First-principles data

## Ba2Au4ZnGaIn2 (C222)
vdW-DF3-opt1 results
remark: doubtful: it includes the strain energy of another functional's geometry
alloy formation enthalpy from the I4̄m2 parent compounds BaAu₂ZnIn and BaAu₂GaIn: 2.243 meV atom⁻¹